Q: What does DFT-PBEsol give for Sc₂Fe₂CoAl intermetallic (C2/m, monoclinic) (-2% (100) biaxial strain)?
A: The maximum distance from Co to its first-shell neighbors is 2.473 angstrom and the relative change in the (100) interplanar spacing is 2.114 %.

Q: What does DFT-PBEsol give for RhPdIn₂ intermetallic (Pm3̄m, cubic)?
A: The electronic DOS in a window of about ±0.4 eV centered on the Fermi energy is 0.507 states/eV per atom.

Q: What does DFT (r2SCAN) give for Pd7Al (I4/mmm) (+0.8% biaxial strain in the (001) plane)?
A: The electronic DOS in a window of about ±0.2 eV centered on the Fermi energy is 1.063 states/eV per atom and the mean in-plane stress (negative in compression) is 1.041 GPa.

Q: What does CHGNet 0.3.0+D3(BJ) (machine-learned potential) give for C₆H₁₀N₂O₄ (Ibam, orthorhombic) (pressurized to 3 GPa) (remark: without LO-TO splitting)?
A: The highest optical phonon frequency at Γ is 3096 1/cm.

Task: estimate the DFT (r2SCAN) result for rubidium yttrium thallium selenide (RbY₂TlSe₄) (P6̄m2, hexagonal).
Answer: heat of formation -1.83 eV atom⁻¹

Task: estimate the TM result for SnGeSe₂ (C2/m, monoclinic) (under uniaxial strain of -1% in the [0001] direction).
Answer: total energy per atom referenced to zero strain 0.382 meV/atom and applied uniaxial stress (σ > 0 for tension) -0.584 GPa

Task: estimate the DFT-PBEsol result for W₂Mo₂SSe₇ (P3m1, trigonal) (+0.5% (0001) biaxial strain).
Answer: computed smallest direct gap 0.760 eV

Q: What does DFT (r2SCAN) give for GeSi₇C₂ (R3m, rhombohedral)?
A: The heat of formation is 0.32 eV atom⁻¹.

Q: What does DFT (LDA) give for hydrogen iodide (Pnma, orthorhombic)?
A: The heat of formation is -0.31 eV atom⁻¹.

Task: estimate the r2SCAN+rVV10 result for C₁₂H₈AgN₅O₃ (C2, monoclinic) (pressurized to 3 GPa).
Answer: electron band mass 1.80 m₀

Q: What does GLLB-SC give for Mo₄SeTe₇ (P3m1, trigonal) (-2.4% (0001) biaxial strain)?
A: The electron band mass is 0.52 m₀.

Q: What does hybrid DFT (HSE06) give for cesium zirconium iodide (CsZrI₃) (P6₃/mmc, hexagonal) (cell parameters taken from CsTiI₃)?
A: The computed electronic band gap is 0.00 eV.

Task: estimate the WC result for Fe₃Ni intermetallic (P4/mmm, tetragonal).
Answer: net magnetization 2.12 Bohr magnetons per atom

Q: What does hybrid DFT (HSE06) give for La6Bi3PSe2 (C2/m)?
A: The heat of formation is -1.68 eV atom⁻¹.

Task: estimate the MACE-MPA-0 (machine-learned potential) result for CdGeN2 (R-3m).
Answer: heat of formation 0.68 eV atom⁻¹

Task: estimate the DFT (r2SCAN) result for Ta₃Pt₄Cu intermetallic (Pmmm, orthorhombic).
Answer: volume 15.6 A^3/atom